Computed values

formula, symmetry, case, theory, result
Na2SiTeO6, R3, "F substituting for O (4-fold site), 1 in 24", r2SCAN0, computed energy gap between occupied and unoccupied states 2.861 eV; total spin moment per cell 1 μB; maximum local spin moment 0.193 μB
monoclinic GeSi6C6Sn, "Cm, No. 8", -, r2SCAN+SOC, DOS near EF (about ±0.4 eV) 0.071 states/eV per atom